Simulation summary

Crystal & Symmetry & Case & Functional & Result & experimental value \\
\hline
N6 Nb3 Ta2 Ti1 & #156 & Cl at the N position (site 5 of 6), Cl doping level: 4.17% & r²SCAN & lattice parameter a 2.954 Å; length of lattice vector c 17.26 Å; average distance from the dopant site to its 6 nearest neighbors 2.345 Å; lattice volume change on a per-atom basis 1.820 % & - \\
Ge1 Pd2 Si1 & #11 & - & PBEsol & lattice parameter a 5.666 Å; unit-cell edge length b 3.474 Å; length of lattice vector c 6.175 Å; mass density 8.568 g cm⁻³; mean NN distance 2.451 Å; lattice angle β of the conventional cell 90.09 degrees & - \\
Co1 Ge1 Pt1 Si1 & #99 & - & PBEsol & lattice parameter a 3.287 Å; length of lattice vector c 4.985 Å; mass density 10.94 g cm⁻³; mean NN distance 2.372 Å; shortest nearest-neighbor distance 2.324 Å & - \\
In1 N3 Sc1 Y1 & #44 & - & r²SCAN & lattice parameter a 3.322 Å; unit-cell edge length b 4.723 Å; length of lattice vector c 9.880 Å & - \\
Ca4 S5 Sr1 & #166 & Br at the S position (site 2 of 3), 1 of 15 replaced & r²SCAN & lattice parameter a 4.088 Å; length of lattice vector c 50.12 Å; average distance from the dopant site to its 6 nearest neighbors 3.031 Å; lattice volume change on a per-atom basis 0.537 % & - \\
alpha-titanium nitride bromide & - & S at the Br position, S doping level: 25% & PBE+D3(BJ) & lattice parameter a 3.270 Å; unit-cell edge length b 3.945 Å; length of lattice vector c 8.213 Å; average distance from the dopant site to its 2 nearest neighbors 2.443 Å; lattice volume change on a per-atom basis -2.415 % & - \\
As1 Ga2 In2 P3 & #35 & - & r²SCAN & lattice parameter a 8.065 Å; unit-cell edge length b 8.091 Å; length of lattice vector c 5.769 Å & - \\
Ag1 As2 Cu1 S2 & #31 & - & PBE & lattice parameter a 3.886 Å; unit-cell edge length b 11.88 Å; length of lattice vector c 5.692 Å; mass density 4.871 g cm⁻³; mean NN distance 2.325 Å; shortest nearest-neighbor distance 2.251 Å & - \\
Al8P3As5 & Cm & - & PBE & lattice parameter a 26.20 Å; unit-cell edge length b 3.998 Å; length of lattice vector c 6.917 Å & - \\
As3 In4 P1 & #115 & Be at the In position (next to 2 As and 2 P), 1 of 16 replaced & PBEsol & lattice parameter a 4.210 Å; length of lattice vector c 12.01 Å; average distance from the dopant site to its 4 nearest neighbors 2.275 Å; lattice volume change on a per-atom basis -3.344 % & - \\
Cd3 Hg3 S5 Se1 & #156 & - & PBEsol & lattice parameter a 4.176 Å; length of lattice vector c 20.45 Å & - \\
SnSiO4 & C2221 & Cl substituting for O (site 2 of 2), 6.25% Cl & PBEsol & lattice parameter a 7.494 Å; unit-cell edge length b 7.390 Å; length of lattice vector c 7.878 Å; average distance from the dopant site to its nearest neighbor 2.095 Å; lattice volume change on a per-atom basis 11.63 % & - \\
Ge2 Ir1 Ni1 Pd2 & #115 & - & PBE & lattice parameter a 3.729 Å; length of lattice vector c 6.435 Å & - \\
Al2 Ba1 La1 Si2 & #191 & - & PBEsol & lattice parameter a 4.349 Å; length of lattice vector c 18.41 Å & - \\
palladium & - & - & PBE & lattice parameter a 3.941 Å; mass density 11.54 g cm⁻³; mean NN distance 2.787 Å; shortest nearest-neighbor distance 2.787 Å & a = 3.89 Å (cubic), density 12 g/cm³ (at STP) \\
montroydite (mercuric oxide) & #62 & N at the O position, 1 of 16 replaced & PBE+D3(BJ) & lattice parameter a 6.679 Å; unit-cell edge length b 5.633 Å; length of lattice vector c 3.663 Å; average distance from the dopant site to its 2 nearest neighbors 2.046 Å; lattice volume change on a per-atom basis 0.164 % & - \\
Al3 Co1 Ni1 Pt1 & #99 & - & PBE & lattice parameter a 2.873 Å; length of lattice vector c 9.316 Å; mass density 8.504 g cm⁻³; mean NN distance 2.523 Å; shortest nearest-neighbor distance 2.476 Å & - \\
MgZn5O6 & Cm & In substituting for Zn (site 1 of 5), 1 in 15 & PBEsol & lattice parameter a 11.92 Å; unit-cell edge length b 3.272 Å; length of lattice vector c 7.713 Å; average distance from the dopant site to its 4 nearest neighbors 2.091 Å; lattice volume change on a per-atom basis 2.365 % & - \\
SnGe2SiO8 & Pmmm & - & PBE & lattice parameter a 2.944 Å; unit-cell edge length b 6.368 Å; length of lattice vector c 6.431 Å; mass density 5.787 g cm⁻³; mean NN distance 1.891 Å; mean Ge–neighbor distance (6 nearest neighbors) 1.929 Å & - \\
AlF3 & Pm-3m & - & r²SCAN & lattice parameter a 3.592 Å; mass density 3.008 g cm⁻³; mean NN distance 1.796 Å; mean Al–neighbor distance (6 nearest neighbors) 1.796 Å & AlF3 (trigonal, R-3c): density 3.1 g/cm³ \\
silicon carbide & #119 & B at the C position, 6.25% B-doped, under +0.5% (001) epitaxial strain & PBE & lattice parameter a 3.112 Å; length of lattice vector c 4.411 Å; average distance from the dopant site to its 4 nearest neighbors 1.951 Å; lattice volume change on a per-atom basis 0.794 % & - \\
Hf1 N4 Ti3 & #65 & - & r²SCAN & lattice parameter a 6.100 Å; unit-cell edge length b 8.631 Å; length of lattice vector c 3.060 Å & - \\
Mo1 O6 W1 & #6 & - & rev-vdW-DF2 & lattice parameter a 3.842 Å; unit-cell edge length b 3.740 Å; length of lattice vector c 7.291 Å; mass density 6.128 g cm⁻³; mean NN distance 1.788 Å; lattice angle β of the conventional cell 103.6 degrees & - \\
B2 Co2 Y1 & #69 & - & PBEsol & lattice parameter a 4.964 Å; unit-cell edge length b 4.965 Å; length of lattice vector c 9.264 Å; mass density 6.643 g cm⁻³; mean NN distance 2.157 Å; mean Co–neighbor distance (4 nearest neighbors) 1.986 Å & - \\
tetragonal tungsten disilicide & #139 & Ni at the Si position, 5.56% Ni-doped, under -3.6% (001) epitaxial strain & PBEsol & lattice parameter a 3.089 Å; length of lattice vector c 8.025 Å; average distance from the dopant site to its 10 nearest neighbors 2.551 Å; lattice volume change on a per-atom basis 1.056 % & - \\
Ge3Si5 & R3m & B substituting for Si (site 1 of 5), 1 in 20 & PBEsol & lattice parameter a 3.863 Å; length of lattice vector c 38.06 Å; average distance from the dopant site to its 4 nearest neighbors 2.100 Å; lattice volume change on a per-atom basis -2.859 % & - \\
Ni5 Y1 & #191 & - & PBEsol & lattice parameter a 4.808 Å; length of lattice vector c 3.899 Å; mass density 8.135 g cm⁻³; mean NN distance 2.457 Å; mean Ni–neighbor distance (6 nearest neighbors) 2.395 Å & a = 4.867, c = 3.973 Å (D2d), density 7.76 g/cm³ (CaCu5 type, X-ray density from lattice constants) \\
Al2SeS & - & As substituting for Se in a sheet, 1 in 9 & PBEsol & lattice parameter a 3.643 Å; thickness excluding van der Waals radii 4.908 Å; average distance from the dopant site to its 3 nearest neighbors 2.386 Å; areal strain based on area per atom 0.803 % & - \\
Hf1 S4 Zr1 & - & two-dimensional crystal & PBEsol & lattice parameter a 3.616 Å; unit-cell edge length b 6.257 Å; mean NN distance 2.534 Å; thickness excluding van der Waals radii 2.900 Å; mean S–neighbor distance (3 nearest neighbors) 2.540 Å & - \\
Ga1 In1 Sb3 Sc1 & #107 & Zr at the In position, 1 of 5 replaced & r²SCAN & lattice parameter a 4.058 Å; length of lattice vector c 20.07 Å; average distance from the dopant site to its 5 nearest neighbors 2.864 Å; lattice volume change on a per-atom basis 1.572 % & - \\
Lu2 Nb1 O8 Ta1 & #3 & Br at the O position (site 1 of 4), 1 of 16 replaced & r²SCAN & lattice parameter a 5.031 Å; unit-cell edge length b 5.905 Å; length of lattice vector c 5.400 Å; average distance from the dopant site to its nearest neighbor 2.566 Å; lattice volume change on a per-atom basis 12.62 % & - \\
Al8 Cu2 Pt1 Ru1 & #21 & - & PBEsol & lattice parameter a 5.004 Å; unit-cell edge length b 8.498 Å; length of lattice vector c 8.531 Å & - \\